Computed values

We ran r²SCAN+D3(BJ) on C12H12CrO6 in No. 146 (0.5 GPa) and found that its change in volume is -3.493 %.

When F12MnSnTl4 in No. 166 (6 GPa) is calculated with PBEsol, the change in volume is -15.47 %.

We ran r2SCAN on Ge4Ni3Y2Zn in No. 115 (16 GPa) and found that its change in volume is -9.825 %.

We ran HSE06 on Ge3PbTe4 in No. 160 (1 GPa) and found that its change in volume is -3.259 %.

We ran r2SCAN on Ta4Pd in I4/m (at 5 GPa) and found that its change in volume is -2.288 %.

When AsCu3S4 in No. 121 (1.5 GPa) is calculated with r2SCAN, the change in volume is -1.780 %.

When Re2S4Se2Ti in No. 156 (4 GPa) is calculated with r²SCAN+D3(BJ), the change in volume is -7.178 %.

When BaF6Os in No. 166 (2.5 GPa) is calculated with HSE06, the change in volume is -4.269 %.

We ran r2SCAN on AlB2Ga2N5 in No. 160 (9 GPa) and found that its change in volume is -3.494 %.

We ran r2SCAN on Hg5Se3Te2 in No. 44 (4 GPa) and found that its change in volume is -7.515 %.

We ran PBEsol on Al8Fe4Hf in No. 139 (7.5 GPa) and found that its change in volume is -4.541 %.

When C4H11NO2 in No. 14 (4.5 GPa) is calculated with r²SCAN+D3(BJ), the change in volume is -18.86 %.

When Bi2OSr5Te in No. 123 (3 GPa) is calculated with r2SCAN, the change in volume is -6.455 %.

We ran r²SCAN+D3(BJ) on F6Tc in No. 148 (2 GPa) and found that its change in volume is -9.338 %.

When CdPbSeTe in P4/nmm (at 2 GPa) is calculated with r2SCAN, the change in volume is -4.068 %.

When Cd4SSe2Te in P4/mmm (at 3 GPa) is calculated with r2SCAN, the change in volume is -4.071 %.

We ran r2SCAN on AgZrNO in P4/mmm (at 10 GPa) and found that its change in volume is -4.324 %.

When CSc2Sr4 in No. 141 (3 GPa) is calculated with r2SCAN, the change in volume is -11.02 %.

When TaIr3Al2 in P4/mmm (at 10 GPa) is calculated with r2SCAN, the change in volume is -3.394 %.

We ran r2SCAN on ScCo2C in P6222 (at 7.5 GPa) and found that its change in volume is -3.312 %.

When La2OSeF2 in R-3m (at 4 GPa) is calculated with r2SCAN, the change in volume is -3.670 %.

When HfO10Ti2Zr2 in No. 160 (5 GPa) is calculated with r2SCAN, the change in volume is -1.808 %.

When hexagonal BaF2 (16 GPa) is calculated with r2SCAN, the change in volume is -15.23 %.

When C2NbTa in No. 164 (12 GPa) is calculated with r2SCAN, the change in volume is -4.215 %.

We ran r²SCAN+D3(BJ) on S8TiVZr2 in No. 164 (1 GPa) and found that its change in volume is -2.607 %.

We ran r2SCAN on CGe4Si in No. 156 (10 GPa) and found that its change in volume is -9.019 %.

When CaInSn in P63/mmc (at 2 GPa) is calculated with r2SCAN, the change in volume is -4.237 %.

We ran r2SCAN on AlMo2Ti3 in No. 123 (4 GPa) and found that its change in volume is -2.466 %.

We ran r2SCAN on O3RuSr in No. 186 (5 GPa) and found that its change in volume is -5.862 %.

When β′-RuTa (8 GPa) is calculated with r2SCAN, the change in volume is -2.759 %.

We ran r2SCAN on BaLaO6Ti2 in No. 123 (20 GPa) and found that its change in volume is -8.403 %.

When MnNd2ReSn2 in No. 115 (1.5 GPa) is calculated with PBEsol, the change in volume is -2.177 %.